Simulation summary

Bi3S4 (R-3m), -0.8% biaxial strain in the (0001) plane
functional: HSE06+D3(BJ)
atomic volume: 25 Å³/atom